Computed values

According to r2SCAN, Mo substituting for V in AlB2-type VB2 in P6/mmm (1 in 8) has a substitution energy of 1.5 eV. At the r2SCAN level, the neutral yttrium self-interstitial (Y$_{\mathrm{i}}$) in Y$_{6}$ZnGeN$_{8}$ in P-42m (32 atoms/cell) (remark: doubtful: the moment doesn't fit the electron count, so bands are partly filled on this k-mesh) shows a net spin moment of the cell of 2.185 μB and a largest spin moment on one atom of 0.102 μB.